Computed values

Formula & Symmetry & Case & Functional & Minimum O–O separation [Å] \\
\hline
triclinic Na10Pd5S9O & P1, no. 1 & middle pair & HSE06 & 3.236 \\